{"compound": "NiAu2(001) slab", "space_group": "C2/m, No. 12", "system": "20.1 Å thick layer", "method": "HSE06 hybrid DFT", "net magnetization [Bohr magnetons per atom]": 0.3}
{"compound": "NbW3Se8", "space_group": "Imm2, No. 44", "system": "Sb_W center (site 1 of 2), on 1 of 6 sublattice sites", "method": "vdW-DF", "remark": "doubtful: it includes the strain energy of another functional's geometry", "substitution energy [eV]": 2.9}
{"compound": "VCuZn6", "space_group": "P4/mmm, No. 123", "system": "neutral Zn_V center, cell size N_atoms = 32", "method": "DFT (PBEsol)", "density of states N(E) averaged over approximately E_F ± 0.4 eV [states/eV per atom]": 0.401, "spin polarisation in the vicinity of the Fermi level [%]": 10.10, "total magnetization of the cell [μ_B]": 2.594, "highest spin moment of any atom [μ_B]": 1.089}
{"compound": "Zr3RhN", "system": "film, in (110) orientation,, thickness: approx. 9 Å, indexing: ordered cell, substitution: Ti for outermost Zr", "method": "DFT (PBEsol)", "mean nearest-neighbour distance [angstrom]": 2.230, "distance between the outermost atomic planes [angstrom]": 7.875, "shortest interatomic distance between a substituted site and the remainder of the film [angstrom]": 1.921}